Computed values

Crystal; Symmetry; Case; Method; Remark; Result
Cd₃BeTe₄; #121; -; r²SCAN+rVV10; -; formation energy per atom -0.49 eV per atom
La₅Si₃O₁₃; #176; (10-10)-oriented surface; r²SCAN; -; E_surf 0.53 J/m2
HfZrCN; #160; (10-14)-oriented surface; RPBE; -; H adsorption energy (RPBE) 0.24 eV
HfTi₄N₄; #87; H in an interstitial position (Hᵢ); r²SCAN; -; "binding energy of an extra hydrogen atom to the host lattice 0.31 eV; effective volume of one added hydrogen atom 0.0 Å^3; change in total magnetic moment of the cell on adding one H atom 0.00 μB"
RbK₂SmV₂O₈; #164; (0001)-oriented surface; r²SCAN; 4f levels left out; E_vac − E_VBM 6.20 eV
Hg₅In₂S₈; #119; -; HSE; -; computed VBM–CBM gap 1.30 eV
CdAu₂SiO₄; #82; -; HSE; -; "computed minimum direct energy gap 1.18 eV; computed band gap with SOC 0.47 eV; mass density 9.10 g cm⁻³; ΔE vs. competing phases 411 meV per atom"
SrSiO₃; #221; B substituting for Si (B_Si); the study of a defect (r²SCAN, against HSE06's band edges, with one trapped carrier's self-interaction removed); -; impurity formation energy for a Fermi level at the center of the band gap 1.27 eV
BiNiO(AsO₄); #2; -; r²SCAN+U; -; "computed minimum direct energy gap 3.62 eV; computed band gap with SOC 3.37 eV"
Th₂AgZn₃; #25; -; r²SCAN+rVV10; -; formation energy per atom -0.25 eV per atom
pyrochlore Gd₂Zr₂O₇; -; face: (1 1 1); r²SCAN; -; (111) surface energy (lowest-energy termination) 1.07 J/m2
Mn2Co3Si; P-3m1; -; r²SCAN; -; magnetization M 1.50 μB per atom
CuHg2BSe4; I-4; interstitial O; the study of a defect (r²SCAN, against HSE06's band edges); -; "defect formation energy E_f (EF at midgap, most favorable chemical potentials) 2.78 eV; energy to form the interstitial from its elemental reservoir at a mid-gap Fermi level -1.21 eV"
AgZn2InTe4; I-42m; (102) surface; the study of adsorption in HSE06 (starting from r²SCAN+rVV10's structures); -; "hybrid-DFT (HSE06) adsorption energy for *O 2.10 eV; hybrid-DFT (HSE06) adsorption energy for *S 0.75 eV; ΔΔE_ads(O − S) from HSE06 hybrid DFT 1.35 eV"
SrZnO₂; #62; -; r²SCAN; -; "mass density 5.58 g cm⁻³; ΔE vs. competing phases -13 meV per atom; cohesion energy 4.54 eV per atom"
BaMg₁₁Al; #12; (010)-oriented surface; r²SCAN; -; E_surf 0.75 J/m2